First-principles data

N(CH$_3$)$_3$* on Cu(111) by rev-vdW-DF2 => d(N_ads–Cu_surf), shortest 2.24 Å, carbon–nitrogen bond length in the adsorbate 1.48 Å